First-principles data

Task: estimate the LAK on r²SCAN geometries result for tantalum-doped β-Ga2O3 (C2/m) at a doping level of 9.5×10²⁰ cm⁻³ (2.5% of the gallium sites) (periodic array of neutral dopants, site beside 6 O, at the undoped r2SCAN lattice, site symmetry m, no spin-orbit coupling) (remark: not checked against measurements).
Answer: EF relative to the CB edge (undoped host, equal number of excess electrons, jellium countercharge) 1.026 eV

Q: What does HSE06 on r²SCAN geometries give for BP (F-43m) with Ge on 3.12% of the B sites (1.3×10²¹ cm⁻³) (periodic array of neutral dopants, at the undoped r2SCAN lattice, no spin-orbit coupling) (remark: not checked against measurements)?
A: The Fermi energy measured from the bottom of the conduction band is 0.277 eV.

Task: estimate the HSE06 on r²SCAN geometries result for tin-doped AlP (F-43m) with a dopant concentration of 3.8×10²⁰ atoms/cm³ (1.56% of the aluminum replaced) (periodic array of neutral dopants, at the undoped r2SCAN lattice, no spin-orbit coupling) (remark: not checked against measurements).
Answer: EF relative to the CB edge (undoped host, equal number of excess electrons, jellium countercharge) 0.245 eV

Q: What does LAK on r²SCAN geometries give for anatase TiO2 (I41/amd) containing 9.1×10²⁰ cm⁻³ substitutional F on O sites (1.56% site fraction) (periodic array of neutral dopants, at the undoped r2SCAN lattice, no spin-orbit coupling) (remark: not checked against measurements)?
A: The rigid-band EF − E_CBM of the pure host at equal electron concentration is 0.308 eV and the DOS(EF) of the pristine host under equivalent rigid-band electron doping is 5.4e+21 per eV per cm³.

Task: estimate the HSE06 on r²SCAN geometries result for BAs (F-43m) with Sn on 6.25% of the B sites (2.3×10²¹ cm⁻³) (periodic array of neutral dopants, at the undoped r2SCAN lattice, no spin-orbit coupling) (remark: not checked against measurements).
Answer: rigid-band EF − E_CBM of the pure host at equal electron concentration 0.450 eV and DOS(EF) of the pristine host under equivalent rigid-band electron doping 9.2e+21 per eV per cm³

Task: estimate the HSE06 on r²SCAN geometries result for InN (space group P63mc) with 2.78% Ge occupancy of the In sites (8.9×10²⁰ Ge atoms per cm³) (periodic array of neutral dopants, at the undoped r2SCAN lattice, no spin-orbit coupling) (remark: not checked against measurements).
Answer: rigid-band EF − E_CBM of the pure host at equal electron concentration 1.563 eV and DOS(EF) of the pristine host under equivalent rigid-band electron doping 1.5e+21 per eV per cm³

Task: estimate the DFT-r2SCAN result for R3m InGaZnO4 with Hf substituted for 4% of the Zn atoms (4.9×10²⁰ cm⁻³) (crystal with Ga and Zn in separate layers, periodic array of neutral dopants, at the undoped r2SCAN lattice, no spin-orbit coupling) (remark: not checked against measurements).
Answer: Fermi energy measured from the bottom of the conduction band 1.122 eV

Task: estimate the HSE06 on r²SCAN geometries result for the F-43m phase of BAs with S-for-As substitution at 6.25% of the As positions (doping level 2.3×10²¹ cm⁻³) (periodic array of neutral dopants, at the undoped r2SCAN lattice, no spin-orbit coupling) (remark: not checked against measurements).
Answer: EF relative to the CB edge (undoped host, equal number of excess electrons, jellium countercharge) 0.459 eV

Task: estimate the TASK on r²SCAN geometries result for AlAs (F-43m) with S on 3.12% of the As sites (6.8×10²⁰ cm⁻³) (periodic array of neutral dopants, at the undoped r2SCAN lattice, no spin-orbit coupling) (remark: not checked against measurements).
Answer: Fermi energy measured from the bottom of the conduction band 0.347 eV

Task: estimate the DFT-r2SCAN result for Re-doped β-Ga2O3 (C2/m, 8.33% of Ga sites substituted, 3.2×10²¹ cm⁻³) (periodic array of neutral dopants, site beside 6 O, at the undoped r2SCAN lattice, no spin-orbit coupling) (remark: not checked against measurements; dopant states pin the Fermi level, so the carrier count is an estimate).
Answer: Fermi energy measured from the bottom of the conduction band 0.649 eV

Task: estimate the TASK on r²SCAN geometries result for Zn2SnO4 (P4122) doped with H on 1.56% of the O sites (7.7×10²⁰ cm⁻³) (periodic array of neutral dopants, site beside 3 Zn and 1 Sn, at the undoped r2SCAN lattice, site symmetry 1, no spin-orbit coupling) (remark: not checked against measurements; the Fermi level is uncertain).
Answer: Fermi energy measured from the bottom of the conduction band 0.732 eV

Task: estimate the TASK on r²SCAN geometries result for InAlP2 (P-4m2) with Si on 3.12% of the In sites (3.4×10²⁰ cm⁻³) (ordered alloy, periodic array of neutral dopants, at the undoped r2SCAN lattice, no spin-orbit coupling) (remark: not checked against measurements).
Answer: rigid-band EF − E_CBM of the pure host at equal electron concentration 0.064 eV and DOS(EF) of the pristine host under equivalent rigid-band electron doping 2.7e+21 per eV per cm³

Q: What does TASK on r²SCAN geometries give for silicon-doped BP (F-43m) with a dopant concentration of 6.7×10²⁰ atoms/cm³ (1.56% of the boron replaced) (periodic array of neutral dopants, at the undoped r2SCAN lattice, no spin-orbit coupling) (remark: not checked against measurements)?
A: The rigid-band EF − E_CBM of the pure host at equal electron concentration is 0.199 eV and the DOS(EF) of the pristine host under equivalent rigid-band electron doping is 4.9e+21 per eV per cm³.

Q: What does DFT-r2SCAN give for selenium-doped AlP (F-43m) with a dopant concentration of 3.8×10²⁰ atoms/cm³ (1.56% of the phosphorus replaced) (periodic array of neutral dopants, at the undoped r2SCAN lattice, no spin-orbit coupling) (remark: not checked against measurements)?
A: The Fermi energy measured from the bottom of the conduction band is 0.225 eV.

Task: estimate the LAK on r²SCAN geometries result for R3m InGaZnO4 with 11.1% of the Ga atoms replaced by Ta (1.4×10²¹ cm⁻³) (crystal with Ga and Zn in separate layers, periodic array of neutral dopants, at the undoped r2SCAN lattice, site symmetry m, no spin-orbit coupling) (remark: not checked against measurements; another form is close in energy, and other methods may prefer it).
Answer: EF relative to the CB edge (undoped host, equal number of excess electrons, jellium countercharge) 1.855 eV

Task: estimate the LAK on r²SCAN geometries result for cubic BN (F-43m) with Si on 6.25% of the B sites (5.3×10²¹ cm⁻³) (periodic array of neutral dopants, at the undoped r2SCAN lattice, no spin-orbit coupling) (remark: not checked against measurements; the Fermi level is uncertain).
Answer: Fermi energy measured from the bottom of the conduction band 1.163 eV